Simulation summary

crystal	space group	case	measured	method	remark	electron band mass [m₀]
B1 potassium iodide	-	at p = 4.5 GPa	KI (rock salt, Fm-3m) at ambient pressure: electron mass 0.54 m_e (polaron mass)	LDA	-	0.43
Mo2Se3Te	Pmn2_1	-	-	LDA	doubtful	0.49
Al4PSb3	Amm2	-	-	PBEsol+D3	doubtful: the gap is so narrow that the bands may be inverted	0.12
SrPbTi2O6	P4/mmm	at 3 GPa	-	r2SCAN	doubtful	0.66
InScO3 (indium scandium oxide)	R3c	at p = 20 GPa	-	LDA	-	0.43
AgLiTa2O6	Cmmm	on the lattice of NaLiTa2O6	-	r2SCAN	-	0.44
Lu2GaAlO6 (lutetium gallium aluminum oxide)	R3	-	-	PBE+D3	-	0.38
LiAgF4 (lithium silver fluoride)	P2_1/c	-	-	r2SCAN+D3(BJ)	doubtful	4.67
norsethite MgBaC2O6	R-3m	(10-10)-plane biaxial strain: +2.25%, cell clamped out of plane	-	PBE+D3	-	0.99
NaPb2O6I	Fm-3m	-	-	PBEsol	doubtful	0.73
Mo2S3Se	Pmm2	(010)-plane biaxial strain: +3.6%, cell clamped out of plane	-	PBE+D3(BJ)	doubtful: the gap is so narrow that the bands may be inverted	0.58
delafossite CuScO2	R-3m	at p = 1.5 GPa	-	r2SCAN	-	0.69